{"formula": "trigonal WNbS2Se2", "sg": "P3m1, #156", "xc": "optB88-vdW", "lowest Γ-point phonon frequency excluding acoustic modes (imaginary reported as negative) [1/cm]": 20.56}
{"formula": "ceria (CeO2)", "sg": "Fm-3m, #225", "xc": "PBEsol", "lowest Γ-point phonon frequency excluding acoustic modes (imaginary reported as negative) [1/cm]": 279.8}